DFT results

According to HSE06 on r2SCAN geometries, an O atom (bonded to 1 In, 1 Ga and 2 Zn; 2.48 Å from the defect) at an O vacancy holding one H (charge +1; as H on metal; the missing O was bonded to 3 In and 1 Ga; nearest metals Ga at 1.9 Å, In at 2.2 Å, In at 2.4 Å, In at 2.6 Å and Ga at 3.6 Å) in InGaZnO4 (amorphous) (remark: such values missed their lab check; a learned potential made the glass) has a C_Q(¹⁷O) of 2.25 MHz.